Simulation summary

Sc3PtAl3Ge2 [P-62m, no. 189] by DFT (r2SCAN) -> dip position in the reflection spectrum 410 nm, reflectivity at the dip wavelength 44 %